DFT results

At the RPBE level, a single Cu adatom on one layer of pseudomorphic Pd on Cu(111) (remark: not checked against measurements; the adatom is metastable, as it's lower once it enters or rearranges the surface; the adatom is partly embedded, or the surface buckles under it; the added element's arrangement is assumed) shows an E_d (hopping, easiest direction) of 0.047 eV.
At the DFT (PBEsol) level, a Ru monomer on Mo(100) (remark: the same calculation in r2SCAN+rVV10 missed its lab check on barriers; a lower route may have been missed; a lower site may have been missed) shows an E_d (hopping, easiest direction) of 1.324 eV, a second-lowest directional hopping barrier for surface diffusion of 1.354 eV and an E_exch, barrier for swapping with a top-layer atom of 1.088 eV.
At the RPBE level, one copper adatom on a 1×1 commensurate rhenium overlayer two atomic layers thick on Ru(0001) (remark: not checked against measurements; the added element's arrangement is assumed) shows an E_d (hopping, easiest direction) of 0.131 eV.
According to RPBE, a single Ru adatom on W(110) with Ga in a quarter of its top layer (remark: not checked against measurements; the added element's arrangement is assumed) has an E_d (hopping, easiest direction) of 1.173 eV and an E_exch, barrier for swapping with a top-layer atom of 0.901 eV.
According to HSE06//r²SCAN+rVV10, Si_1 on clean AlN(10-10) (remark: the same calculation in r2SCAN+rVV10 missed its lab check on barriers) has an E_d (hopping, easiest direction) of 0.085 eV and a second-lowest directional hopping barrier for surface diffusion of 2.098 eV.
At the RPBE level, an isolated ruthenium adatom on the (111) surface of iridium subjected to 3% tensile biaxial strain (remark: not checked against measurements; functionals disagree on its spin) shows an E_d (hopping, easiest direction) of 0.523 eV.
At the r²SCAN+rVV10 level, a single Ru adatom on Co(0001) with Au in a quarter of its top layer (remark: not checked against measurements; the added element's arrangement is assumed) shows an E_d (hopping, easiest direction) of 0.764 eV.
At the r²SCAN+rVV10 level, P_1 on clean TiN(100) (remark: this method missed its lab check on barriers; the program warned about an electronic state) shows an E_d (hopping, easiest direction) of 1.321 eV.
At the RPBE level, a single O adatom on Ta(110) (remark: the same calculation in r2SCAN+rVV10 missed its lab check on barriers) shows an E_d (hopping, easiest direction) of 0.449 eV.
According to RPBE, a single Hf adatom on Hf(0001) (remark: the same calculation in r2SCAN+rVV10 missed its lab check on barriers; the slab's magnetism may be an artefact) has an E_d (hopping, easiest direction) of 0.068 eV.
At the r²SCAN+rVV10 level, a single Cu adatom on bare InAs(110) (remark: this method missed its lab check on barriers; the adatom is metastable, as it's lower once it enters or rearranges the surface; a lower route may have been missed) shows an E_d (hopping, easiest direction) of 0.354 eV.
According to RPBE, one Cu atom adsorbed on two epitaxial Cu monolayers constrained to the in-plane lattice of their Rh(111) substrate (remark: not checked against measurements; the program warned about an electronic state; the added element's arrangement is assumed) has an E_d (hopping, easiest direction) of 0.059 eV.
According to DFT (PBEsol), an isolated B adatom on single-layer MoS2 (remark: the same calculation in r2SCAN+rVV10 missed its lab check on barriers; the adatom is metastable, as it's lower once it enters or rearranges the surface; it may sink or react before it hops) has an E_d (hopping, easiest direction) of 0.339 eV.
At the rev-vdW-DF2 level, a single Ir atom adsorbed on Si(111) with a monolayer of H (one atop each top-layer Si atom) (remark: the same calculation in r2SCAN+rVV10 missed its lab check on barriers; the search for paths was incomplete; a saddle lies slightly off the traced path; it lies within the top layers, so is no ordinary adatom) shows an E_d (hopping, easiest direction) of 1.000 eV.
At the rev-vdW-DF2 level, a single Cu adatom on Ge(100)-(2×1), with one H on each dimer atom (remark: the same calculation in r2SCAN+rVV10 missed its lab check on barriers; the adatom is metastable, as it's lower once it enters or rearranges the surface) shows an E_d (hopping, easiest direction) of 0.065 eV and a second-lowest directional hopping barrier for surface diffusion of 0.337 eV.
According to DFT (PBEsol), a homoepitaxial Au adatom on Au(111) (remark: the same calculation in r2SCAN+rVV10 missed its lab check on barriers) has an E_d (hopping, easiest direction) of 0.142 eV.